DFT results

MnFePtPd in Imm2, orthorhombic; DFT-LDA; N(E) within ~0.4 eV of EF 1.224 states/eV per atom; highest spin moment of any atom 3.332 μ_B
AgAu2Al3In in Amm2, orthorhombic; HSEsol; N(E) within ~0.4 eV of EF 0.323 states/eV per atom